{"compound": "orthorhombic ordered Ga0.8Al0.2As0.6Sb0.4", "space_group": "Imm2, #44", "method": "DFT (PBEsol)", "E_form [eV/atom]": -0.23}
{"compound": "hexagonal ordered Hg0.5Zn0.5Te", "space_group": "P6_3mc, #186", "method": "DFT (PBEsol)", "E_form [eV/atom]": -0.25}
{"compound": "cubic Pd3Sn7", "space_group": "Im-3m, #229", "method": "PET-OMat-S (machine-learned potential)", "E_form [eV/atom]": -0.29}
{"compound": "tetragonal Al2Ir3Ta", "space_group": "P4/mmm, #123", "method": "DFT (PBEsol)", "E_form [eV/atom]": -0.85}
{"compound": "orthorhombic In2MgO4", "space_group": "Cmce, #64", "method": "mBEEF", "remark": "doubtful: it includes the strain energy of another functional's geometry", "E_form [eV/atom]": -1.98}
{"compound": "Ga3B3As4P2", "space_group": "P3m1", "method": "PET-MAD-S 1.6 (machine-learned potential)", "E_form [eV/atom]": -0.09}
{"compound": "orthorhombic ordered BaMg0.25Zn0.75Ge", "space_group": "Imm2, #44", "method": "hybrid DFT (HSE06)", "remark": "doubtful: it includes the strain energy of another functional's geometry", "E_form [eV/atom]": -0.52}
{"compound": "tetragonal CuW8", "space_group": "I4/mmm, #139", "method": "DFT (LDA)", "remark": "doubtful: it includes the strain energy of another functional's geometry", "E_form [eV/atom]": 0.21}
{"compound": "orthorhombic MnPbSn", "space_group": "Ima2, #46", "method": "DFT (PBEsol)", "E_form [eV/atom]": 0.15}
{"compound": "BaPbTi2O6", "space_group": "Cm", "method": "DFT (PBEsol)", "remark": "doubtful: it relaxed to a cell whose proportions differ from the given one's by over 8%", "E_form [eV/atom]": -2.77}
{"compound": "rhombohedral ordered Cd0.5Mg0.5Se0.5Te0.5", "space_group": "R3m, #160", "method": "DFT (r2SCAN)", "E_form [eV/atom]": -0.96}
{"compound": "orthorhombic Co2NiRh", "space_group": "Pmm2, #25", "method": "MACE-MPA-0 (machine-learned potential)", "E_form [eV/atom]": 0.04}
{"compound": "CeNi2P2", "space_group": "I4/mmm", "method": "RPA@r2SCAN", "remark": "doubtful: it includes the strain energy of another functional's geometry", "E_form [eV/atom]": -1.05}
{"compound": "Hf2ZrO", "space_group": "Cc", "method": "DFT (LDA)", "E_form [eV/atom]": -1.63}
{"compound": "tetragonal CrLi2O4Rb", "space_group": "I-42m, #121", "system": "spins ferromagnetic", "method": "DFT (PBEsol)", "E_form [eV/atom]": -1.97}
{"compound": "orthorhombic Co5Fe5NiPt", "space_group": "Imm2, #44", "method": "GAM", "remark": "doubtful: it includes the strain energy of another functional's geometry", "E_form [eV/atom]": -0.06}
{"compound": "CoSi2", "space_group": "C2/m", "measured": "CoSi2 (Fm-3m): formation enthalpy -103 kJ/mol", "method": "DFT (PBEsol)", "E_form [eV/atom]": -0.47}
{"compound": "Hf2SnS4Se2", "space_group": "P-3m1", "method": "r2SCAN+D3(BJ)", "E_form [eV/atom]": -1.39}
{"compound": "hexagonal CrN4V2W", "space_group": "P-6m2, #187", "system": "P-6m2 order with 9% unlike pairs", "method": "MS0", "remark": "doubtful: it includes the strain energy of another functional's geometry", "E_form [eV/atom]": -0.69}
{"compound": "rhombohedral DyNaSSe", "space_group": "R3m, #160", "method": "DFT (PBEsol)", "E_form [eV/atom]": -1.74}
{"compound": "tetragonal HfNi4S4", "space_group": "I-42m, #121", "method": "DFT (LDA)", "E_form [eV/atom]": -0.67}
{"compound": "MgCd2ZnTe4", "space_group": "Pmm2", "method": "hybrid DFT (HSE06)", "E_form [eV/atom]": -0.70}
{"compound": "Ti2Nb2Ge3", "space_group": "R-3m", "method": "rMS-RPBEl", "remark": "doubtful: it includes the strain energy of another functional's geometry", "E_form [eV/atom]": -0.27}
{"compound": "rhombohedral BaCu2Ni", "space_group": "R3m, #160", "method": "WC", "remark": "doubtful: it includes the strain energy of another functional's geometry", "E_form [eV/atom]": -0.02}
{"compound": "triclinic C7H7NO3Se", "space_group": "P-1, #2", "method": "r2SCAN+rVV10", "E_form [eV/atom]": -0.11}
{"compound": "tetragonal Hf3O9Pb2Sn", "space_group": "P4/mmm, #123", "method": "DFT (LDA)", "remark": "doubtful: it includes the strain energy of another functional's geometry", "E_form [eV/atom]": -2.91}
{"compound": "tetragonal Ag2Al2Sr", "space_group": "P4/nmm, #129", "method": "OFR2", "E_form [eV/atom]": -0.27}
{"compound": "SrAg4", "space_group": "I4/mmm", "method": "DFT (PBEsol)", "E_form [eV/atom]": -0.11}
{"compound": "monoclinic ordered Sn0.5Ge0.1875Si0.3125", "space_group": "Pm, #6", "method": "PET-OMAD-S (machine-learned potential)", "E_form [eV/atom]": 0.11}
{"compound": "trigonal OV6", "space_group": "P-31m, #162", "method": "DFT (r2SCAN)", "E_form [eV/atom]": -0.49}
{"compound": "hexagonal Ga3GdPd2", "space_group": "P6/mmm, #191", "method": "DFT (PBEsol)", "E_form [eV/atom]": -0.78}
{"compound": "tetragonal Au4W", "space_group": "I4/mmm, #139", "method": "DFT (r2SCAN)", "E_form [eV/atom]": 0.20}